Computed values

HSE06 + one-dimensional multiphonon theory predicts that Li_Ga-Zn_Ga in GaN (total magnetization (μB): 1 for q = 0, 2 for q = -1, metastable minimum for q = -1) (remark: from an extrapolated curve; other routes probably dominate; such values missed their lab check badly, and real capture can be far faster) has a direct multiphonon hole capture cross-section at 300 K, charge state -1 of 3.2e-24 cm², a direct multiphonon hole capture cross-section at 450 K, charge state -1 of 7.2e-23 cm², a direct multiphonon hole capture coefficient at 300 K for the defect in charge state -1 of 3.2e-17 cm³/s and an E_a(σ_p) near 300 K, q = -1 before capture of 0.17 eV.
r²SCAN + one-dimensional multiphonon theory with HSE06 coupling gives a Co_Al center in AlN (M_tot = 3 μ_B at q = -1, M_tot = 2 μ_B at q = -2) (remark: a real capture probably passes through an excited state; such values missed their lab check badly, and real capture can be far faster) an electron capture cross-section σ_n at 300 K via direct multiphonon emission, defect charge q = -1 before capture of 9.5e-19 cm².
r²SCAN + one-dimensional multiphonon theory with HSE06 coupling predicts that La on Hf's site in HfZrO4 (space group Pc) (net spin 2 μB at charge +1 and 1 μB at charge 0) (remark: the same atoms are lower as another defect; the host also self-traps holes; from an extrapolated curve; such values missed their lab check badly, and real capture can be far faster) has a direct multiphonon hole capture cross-section at 300 K, charge state 0 of 5.2e-17 cm².
r²SCAN + one-dimensional multiphonon theory with HSE06 coupling gives Ba_Hf-V_O in monoclinic HfO2 (space group P21/c, no. 14) (on O bonded to 3 Hf at 2.08 Å on average, magnetization 1 μB per cell at charge +1 and 0 μB per cell at charge 0) (remark: one charge is never the lowest (negative U); the host also self-traps holes; from an extrapolated curve; such values missed their lab check badly, and real capture can be far faster) a direct multiphonon hole capture cross-section at 300 K, charge state 0 of 8.3e-16 cm².
HISS + one-dimensional multiphonon theory with HSE06 coupling gives C_Si-Ge_Si in beta-Si3N4 (space group P63/m, no. 176) (M_tot = 1 μ_B at q = -1, M_tot = 0 μ_B at q = -2) (remark: such values missed their lab check badly, and real capture can be far faster) an electron capture cross-section σ_n at 300 K via direct multiphonon emission, defect charge q = -1 before capture of 2.2e-16 cm².
DD-r²SCAN + one-dimensional multiphonon theory with HSE06 coupling predicts that a Zn_Ti center in tetragonal SrTiO3 (space group I4/mcm, no. 140) (M_tot = 1 μ_B at q = -1, M_tot = 0 μ_B at q = -2) (remark: one charge is never the lowest (negative U); depends on the cell's size; may include a distortion of the host itself; from an extrapolated curve; other routes probably dominate; such values missed their lab check badly, and real capture can be far faster) has a direct multiphonon hole capture cross-section at 300 K, charge state -2 of 3e-15 cm².
DD-r²SCAN + one-dimensional multiphonon theory with HSE06 coupling gives a V_Be center in wurtzite BeO (M_tot = 2 μ_B at q = 0, M_tot = 1 μ_B at q = -1) (remark: from an extrapolated curve; such values missed their lab check badly, and real capture can be far faster) a direct multiphonon hole capture cross-section at 300 K, charge state -1 of 1.5e-16 cm².
HSE06 + one-dimensional multiphonon theory gives a Mo_Si center in 3C-SiC (space group F-43m, no. 216) (M_tot = 1 μ_B at q = +1, M_tot = 2 μ_B at q = 0) (remark: other routes probably dominate; such values missed their lab check badly, and real capture can be far faster) an electron capture cross-section σ_n at 300 K via direct multiphonon emission, defect charge q = +1 before capture of 3.4e-22 cm², an electron capture cross-section σ_n at 150 K via direct multiphonon emission, defect charge q = +1 before capture of 5.7e-22 cm², an electron capture cross-section σ_n at 450 K via direct multiphonon emission, defect charge q = +1 before capture of 3.3e-22 cm², an electron capture coefficient C_n at 300 K by direct multiphonon capture, initial charge state +1 of 7.2e-15 cm³/s and an activation energy of the electron capture cross-section near 300 K, charge state +1 of -0.01 eV.